Simulation summary

At the DFT (r2SCAN) level, a (100) slab of matlockite-type BaClF (8.7 Å thick film) shows a surface energy γ of 0.48 J/m².
At the DFT (PBEsol) level, a (100) film of Sc5SiSe4 (about 9 Å thick ({310} on the underlying cubic axes), with Te for the outermost Se) shows a mean NN distance of 2.600 Å, a thickness between the outermost atoms of 8.550 Å and a substituent–host nearest-neighbor distance in the film of 2.797 Å.
According to PET-MAD-S 1.6 (machine-learned potential), a (10-10) slab of AuMg3Pd2Y3 [P-62m, #189] (19.3 Å thick film) has a surface energy γ of 1.23 J/m².
At the hybrid DFT (HSE06) level, a (001) slab of NbNiO4 [C2/m, #12] (12.2 Å thick film) (remark: doubtful: it includes the strain energy of another functional's geometry) shows a surface energy γ of -0.18 J/m².
According to DFT (PBEsol), SrZn2In [R3m] (remark: without LO-TO splitting) has an ω_max(Γ) of 190 1/cm.
According to DFT (r2SCAN), a (001) slab of BiO3Rh [Pnma, #62] (8.0 Å thick film) has a calculated smallest valence-to-conduction band gap at the same k-point of 0.426 eV.
At the DFT (PBEsol) level, a Li-for-Au substitution (next to 2 Au and 10 Ni) in Au3Ni13 [Amm2, #38] (substituted fraction x = 1/6) shows a density of states within about 0.4 eV of the Fermi energy of 1.439 states/eV per atom, a total magnetization of the cell of 14.95 μ_B and a largest local spin magnetic moment μ_spin of 0.680 μ_B.
According to MS-PBEl, a neutral Te-site vacancy (next to 3 Zr) in TaTe8Zr3 [R-3m, #166] (24-atom simulation cell) has a density of states within about 0.4 eV of the Fermi energy of 0.538 states/eV per atom.
According to MVS, O4TiV [C2/m, #12] has a largest local spin magnetic moment μ_spin of 0.953 μ_B.
According to hybrid DFT (HSE06), HfN4NbTi2 [P4mm, #99] has a density of states within about 0.4 eV of the Fermi energy of 0.320 states/eV per atom.
At the N12-SX level, GaAlSeS [P3m1] shows a calculated smallest valence-to-conduction band gap at the same k-point of 2.980 eV and a reciprocal of the direction-averaged inverse hole effective mass of 0.585 m_0.
According to hybrid DFT (HSE06), an O-for-Cl substitution in Cl6Cs2IrNa [P-3m1, #164] (substituted fraction x = 1/18) has a lattice constant a of 7.345 Å, a lattice constant c of 6.642 Å, a ⟨dNN⟩ at the dopant site of 1.874 Å and a relative change in mean atomic volume of -1.668 %.
According to WC, a (010) slab of CdMgTe5Zn3 [Imm2, #44] (8.8 Å thick film) has a calculated band-gap energy of 1.97 eV.
At the hybrid DFT (HSE06) level, a Pb-for-Al substitution in Al4HfTi [F-43m, #216] (substituted fraction x = 1/32) (remark: doubtful: it includes the strain energy of another functional's geometry) shows a substitution energy of 2.59 eV.
At the optB86b-vdW level, a neutral Ni-site vacancy in Co2NiTe4 [I41/amd, #141] (28-atom simulation cell) shows a density of states within about 0.4 eV of the Fermi energy of 0.489 states/eV per atom.
At the MACE-MPA-0 (machine-learned potential) level, a neutral Ti-site vacancy (13-fold site) in CuMnTi4 [P4/mmm, #123] (relative to the pure elements, supercell of 24 atoms) shows a formation enthalpy of 3.05 eV.
According to optB88-vdW, BaScZn2 [P4/mmm] has a calculated band-gap energy of 0.00 eV.
At the hybrid DFT (HSE06) level, a Sn-for-Pt substitution in PtSi2 [Pnnm, #58] (substituted fraction x = 1/8) shows a density of states within about 0.4 eV of the Fermi energy of 0.205 states/eV per atom.
At the DFT (PBEsol) level, SnGe4 [I41/a] shows a single-crystal elastic constant C33 of 99.54 GPa, a single-crystal elastic constant C44 of 49.26 GPa, a ν (Hill average) of 0.231, an estimated Vickers hardness (empirical correlation) of 5.991 GPa, a polycrystalline longitudinal elastic wave velocity vl of 4.569 km/s and a S-wave velocity of the polycrystalline material of 2.703 km/s.
At the DFT (PBEsol) level, a (010) slab of Ag5Se6Sn [C2/m, #12] (11.6 Å thick film) shows a density of states within about 0.2 eV of the Fermi energy of 0.471 states/eV per atom.
At the hybrid DFT (HSE06) level, a (110) slab of Ag9Cu [P4/m, #83] (13.5 Å thick film) shows a density of states within about 0.2 eV of the Fermi energy of 0.245 states/eV per atom.
At the AM05 level, a neutral Pb-site vacancy in InPbRh3S2 [R-3m, #166] (relative to the pure elements, supercell of 28 atoms) (remark: doubtful: it includes the strain energy of another functional's geometry) shows a formation enthalpy of 2.89 eV.
According to PET-MAD-S 1.6 (machine-learned potential), a neutral Mo-site vacancy (site 3 of 3) in AgMo5NbPt [Pmm2, #25] (relative to the pure elements, supercell of 32 atoms) has a formation enthalpy of 2.16 eV.
At the DFT (r2SCAN) level, Fe2HfNi3 [Imm2, #44] shows a net spin moment of 1.05 Bohr magnetons per atom.